We ran PBE on MgO (space group R-3m, #166) (biaxially strained by +1.5% in the (0001) plane) (remark: doubtful) and found that its directional harmonic mean hole mass ⟨1/m_h*⟩⁻¹ is 1.285 m0.

When SnGe (space group F-43m) (+1.5% biaxial strain in the (001) plane) is calculated with GFN1-xTB (tight binding), the lowest optical phonon frequency at Γ (imaginary shown as negative) is 223.4 cm⁻¹.

We ran PBEsol on Y3Sc2InN6 (space group Cm) (-2.25% biaxial strain in the (010) plane) and found that its longest In bond length in the first coordination shell is 2.398 Å and its perpendicular strain ε_⊥ along the (010) normal is 1.357 %.

When zinc-blende CdS ([001] axis strained uniaxially by -3%) is calculated with Stillinger-Weber (force field), the ΔE vs. the undeformed cell is 6.260 meV/atom and the axial stress under uniaxial loading (tensile positive) is -2.661 GPa.

When gray selenium (Se) is calculated with r2SCAN+rVV10, the lowest optical phonon frequency at Γ (imaginary shown as negative) is 109.4 cm⁻¹.

We ran MACE-MPA-0 (machine-learned potential) on CuHgO2 (space group P3m1, #156) and found that its elastic stiffness c11 is 82.59 GPa, its elastic stiffness c12 is 81.56 GPa, its elastic stiffness c13 is 59.95 GPa, its elastic stiffness c33 is 171.0 GPa and its elastic stiffness c44 is -68.15 GPa.

When Sr4PdO6 (space group R-3c, #167) is calculated with PBE, the D_calc is 5.484 g/cc, the mean nearest-neighbour (NN) spacing is 2.261 Å, the lattice constant a is 9.830 Å, the c lattice constant is 12.00 Å and the d_avg (Sr site to first-shell neighbours) is 2.635 Å.

We ran PBEsol on ordered In0.75Al0.25N (space group P3m1, #156) and found that its E_form is -0.28 eV/atom.

We ran LDA on MoWTe4 (space group C2/m) and found that its directional harmonic mean hole mass ⟨1/m_h*⟩⁻¹ is 1.334 m0.

When ordered In0.2Al0.8Sb (space group R3m, #160) is calculated with PBEsol, the directional harmonic mean hole mass ⟨1/m_h*⟩⁻¹ is 0.158 m0.

When Cu2GaAlO4 (space group P-3m1) is calculated with PBEsol, the Hill-averaged shear modulus G_H is 70.60 GPa, the Hill-averaged Young's modulus is 186.6 GPa, the elastic stiffness c11 is 267.9 GPa, the elastic stiffness c12 is 82.59 GPa and the elastic stiffness c13 is 102.6 GPa.

When karrooite (MgTi2O5) (space group Cmcm) (at 9 GPa) is calculated with PBEsol, the longest O bond length in the first coordination shell is 2.151 Å and the ΔV/V_0 is -4.691 %.

In the lab, AgBr (Fm-3m) shows an electron mass of 0.29 m_e (polaron). When AgBr (space group F-43m, #216) is calculated with PBEsol+D3(BJ), the conduction-band effective mass is 0.16 m0.

When Rb2InVF6 (space group P-1, #2) is calculated with PBE+U, the largest on-site spin moment is 1.900 Bohr magnetons.

When Al3P2As (space group P3m1) is calculated with LDA, the elastic stiffness c13 is 42.86 GPa, the elastic stiffness c33 is 165.5 GPa, the elastic stiffness c44 is 41.38 GPa, the ν_H is 0.263, the calculated Vickers hardness (empirical relation) is 7.102 GPa and the aggregate compressional wave velocity V_P is 7.098 km/s.

We ran HSE06 on an atomically thin sheet of VTe2 (biaxially strained in plane by +3%) and found that its largest on-site spin moment is 1.756 Bohr magnetons.

We ran r2SCAN on Au2SnBi (space group P-6m2, #187) and found that its E_form is -0.06 eV/atom.

When ordered Mg0.5Zn0.5Se (space group P3m1, #156) is calculated with LDA, the E_form is -0.90 eV/atom.

In experiments on Nb2O5 (phase not stated), the band gap is 3.4 eV (n-type). When Nb2O5 (space group Pmm2) (+1% biaxial strain in the (010) plane) is calculated with LDA, the theoretical band gap is 1.24 eV.

We ran GFN1-xTB (tight binding) on ordered In0.5Al0.5P (space group P-4m2, #115) (+2% axial strain along [001] at fixed cross-section) and found that its ΔE vs. the undeformed cell is 2.652 meV/atom and its axial stress under uniaxial loading (tensile positive) is 1.771 GPa.

We ran MACE-MPA-0 (machine-learned potential) on GeYSbS4 (space group I-4m2, #119) and found that its lowest optical phonon frequency at Γ (imaginary shown as negative) is -177.8 cm⁻¹.

We ran PBE on In2Ga2SeTe3 (space group Fmm2, #42) (remark: without LO-TO splitting) and found that its highest Γ-point phonon frequency is 198 cm⁻¹.

We ran LDA on 2H-SnS2 (space group P-3m1, #164) and found that its relative energy E_rel (reference: I-42d structure) is -120.3 meV/atom.

When a sheet of Sn3MgO4 (+0.75% biaxial strain in its plane) is calculated with PBEsol, the mean nearest-neighbour (NN) spacing is 2.096 Å, the thickness t measured between outermost atomic centres is 2.344 Å and the longest Sn bond length in the first coordination shell is 2.252 Å.